With optB88-vdW, we obtain for ZnWSe$_{4}$ [C2/c] (at a pressure of 3 GPa) a computed band gap E$_{g}$ of 0.00 eV.
Calculations on MgC2 [P42/mnm] with HSE06 yield a computed band gap E$_{g}$ of 3.72 eV.
Calculations on SrCaMgPAs [Cmc2$_{1}$] with DD-PBE0 yield a computed band gap E$_{g}$ of 1.91 eV.
With HISS, we obtain for Zr$_{4}$InGa [I422] a computed band gap E$_{g}$ of 0.00 eV.
With PBEsol, we obtain for Pb$_{4}$SSe$_{2}$Te [R3m] (at a pressure of 3 GPa) (remark: doubtful: the gap is so narrow that the bands may be crossed or inverted) a computed band gap E$_{g}$ of 0.13 eV.
With HSE06, we obtain for ZrNbGeS$_{6}$ [P3m1] a computed band gap E$_{g}$ of 0.00 eV.
With vdW-DF-cx, we obtain for Ga3AlAs2Sb2 [Cmm2] (remark: doubtful: the gap is so narrow that the bands may be crossed or inverted) a computed band gap E$_{g}$ of 0.06 eV.
Calculations on FrNa$_{2}$AsS$_{4}$ [I-42m] with M06-SX yield a computed band gap E$_{g}$ of 3.53 eV.
Calculations on LiLa$_{2}$AuO$_{2}$Se$_{2}$ [P-4m2] (ε$_{biax}$ = +1.6% in the (001) plane) with PBEsol yield a computed band gap E$_{g}$ of 1.19 eV.
Calculations on KTlS3 [Cmc21] (+2.25% shear strain between [001] and [010]) with HSE06 yield a computed band gap E$_{g}$ of 1.78 eV.
With HSEsol, we obtain for RhNiSb [P4/nmm] a computed band gap E$_{g}$ of 0.00 eV.
With HSE06, we obtain for Cd$_{4}$Zn$_{2}$Se$_{5}$Te [P3m1] (at a pressure of 1.5 GPa) a computed band gap E$_{g}$ of 0.78 eV.
With DD-r2SCANH, we obtain for Rb$_{2}$CdI$_{3}$Cl [Immm] (cell parameters taken from Rb$_{2}$MgI$_{3}$Cl) a computed band gap E$_{g}$ of 4.09 eV.
With PBEsol, we obtain for ZnPbGeO4 [Pmc21] a computed band gap E$_{g}$ of 0.00 eV.
Calculations on Ag$_{2}$GaBSe$_{4}$ [I-4] (cell parameters taken from Ag$_{2}$InBSe$_{4}$) with HSEsol yield a computed band gap E$_{g}$ of 1.50 eV.
Calculations on MgTlSb [P4/nmm] with MVS yield a computed band gap E$_{g}$ of 0.51 eV.
With LDA, we obtain for ZrNiZnAl [P-6m2] a computed band gap E$_{g}$ of 0.00 eV.
Calculations on Al2InGa2As5 [Cm] (-2.4% biaxial strain in the (010) plane) with DD-PBE0 yield a computed band gap E$_{g}$ of 1.33 eV.
Calculations on Hf$_{3}$C$_{2}$P [P-3m1] with HSE12s+SOC yield a computed band gap E$_{g}$ of 0.00 eV.
Calculations on Lu$_{2}$HfO$_{5}$ [C2/c] with PBEsol yield a computed band gap E$_{g}$ of 4.45 eV.
With r2SCAN, we obtain for In3AlAs2P2 [Pmm2] a computed band gap E$_{g}$ of 1.05 eV.
With r2SCAN+SOC, we obtain for SrAu$_{2}$AgAl$_{2}$ [P-3m1] a computed band gap E$_{g}$ of 0.00 eV.
Calculations on Sr$_{2}$LaBiO$_{6}$ [R-3] with mTASK yield a computed band gap E$_{g}$ of 3.41 eV.
Calculations on Mg$_{2}$SnO$_{4}$ [Pbam] with HSE06 yield a computed band gap E$_{g}$ of 4.69 eV.